First-principles data

Within r²SCAN+rVV10, Y3AsSe3 (space group Pm-3m) is found to have a magnetic moment per atom of 0.0 μ_B/atom.
The (100) surface of Mg22SnTe24 (space group P1) was studied in r²SCAN+rVV10, where its surface formation energy equals 0.4 J m⁻².
α-As2Se3 was studied in the study of doping limits (r²SCAN+rVV10, against HSE06's band edges), where its p-type Fermi-level pinning energy above the valence-band maximum equals -0.08 eV, its E_CBM − E_pin for n-type doping equals 0.23 eV and its lower of the n-type and p-type doping limits equals -0.08 eV.
Sc3Ge6SbTe12 (space group C2/m) was studied in r²SCAN+rVV10, where its V/N equals 29 Å^3/atom.
AgIn8GaAl6O24 (space group Amm2) was studied in r²SCANh, where its magnetic moment per atom equals 0.0 μ_B/atom.
Within r²SCAN, harmonic, RbBa2La18Cu32Au6 (space group R-3m) is found to have a minimum optical phonon frequency at q = 0 (r2SCAN, imaginary given as negative) of 4 cm⁻¹, a highest q = 0 phonon frequency from the analytic part of the r2SCAN dynamical matrix of 195 cm⁻¹, a softest cell-doubling zone-boundary phonon in r2SCAN (imaginary frequencies given as negative) of 1 cm⁻¹, a r2SCAN imaginary soft-mode frequency (most negative value, 0 if none) of 0 cm⁻¹, a max. phonon freq. (r2SCAN) of 205 cm⁻¹ and a mode-averaged phonon frequency ω_avg from the r2SCAN meta-GGA of 104 cm⁻¹.
The H interstitial in Ti6TaPd9 (space group Fmmm) was studied in DFT-r2SCAN, where its binding energy (BE) of one additional H atom equals 0.56 eV, its V(host + one H atom) − V(host) equals 0.6 Å^3 and its ΔM_tot of the cell on adding one H atom equals 0.00 μB.
Within r²SCAN+rVV10, Cu3In2AlTe6 (space group I-42d) is found to have a V/N of 29 Å^3/atom.
Within DFT-r2SCAN, La4O4SeS2 (space group Amm2) is found to have a high-frequency dielectric constant ε∞ (r2SCAN) of 5.62.
The (101) surface of Al4SiC4 (space group Pnnm) was studied in DFT-r2SCAN, where its IP equals 4.3 eV.
Cs2Cd3S4 (space group Pnma) was studied in r²SCAN+rVV10, where its V/N equals 29 Å^3/atom.
Within r²SCAN+rVV10, the (21-30) surface of Rb2Na (space group P6_3/mmc) is found to have a work function of 2.1 eV.
V8O15 (space group C2/m) was studied in DFT-r2SCAN, where its magnetic moment per atom equals 0.4 μ_B/atom.
Sr2CaF6 (space group P-3m1) was studied in r²SCAN+U, scaled to measurement, where its r²SCAN+U emission energy Eem of Mn²⁺ equals 2.43 eV.
Within DFT-HSE06, AgS (space group Pnnm) is found to have a calculated minimum direct band gap of 1.69 eV and a calculated SOC-corrected band gap of 1.39 eV.
Cd6Te5S (space group P-421m) was studied in DD-r²SCANH with spin-orbit coupling, where its DD-r2SCANH minimum direct gap minus fundamental gap equals 0.00 eV.
Within DFT-PBEsol, the (010) surface of sinoite (Si2ON2) is found to have a surface formation energy of 2.2 J m⁻².
Within DFT-r2SCAN, the (102) surface of Sc2AgZn (space group P4/mmm) is found to have a surface formation energy of 1.4 J m⁻².
Within r²SCANh, In16Ga15Si2P31 (space group P1) is found to have a calculated SOC-corrected band gap of 1.63 eV, a density ρ of 4.44 g cm⁻³ and a decomposition energy ΔEd (compound minus competing phases) of 41 meV per atom.
Within DFT-HSE06, NaY15In15AsO48 (space group P1) is found to have a decomposition energy ΔEd (compound minus competing phases) of 74 meV per atom.
Nb3Ga2B4 (space group Immm) was studied in DFT-r2SCAN, where its density ρ equals 7.42 g cm⁻³, its decomposition energy ΔEd (compound minus competing phases) equals 52 meV per atom, its atomisation energy per atom equals 6.13 eV/atom and its density of states at the Fermi level equals 0.27 per eV per atom.
Within r²SCAN+rVV10, Si3Se2S4 (space group Ibam) is found to have a ΔEf of -0.7 eV/atom.
The (110) surface of PtGe3O8 (space group P-421m) was studied in DFT-PBEsol, where its work function equals 7.0 eV.
F on the O site in pyrochlore Dy2Ge2O7 was studied in the study of a defect in HSE06 (with r²SCAN's lattice and size correction) (remark: 4f levels left out), where its HSE06 donor ionization energy equals 0.18 eV, its HSE06 defect acceptor level above the VBM equals 4.98 eV and its HSE06 ionization energy of the deepest defect level, measured from the nearer band edge equals 0.18 eV.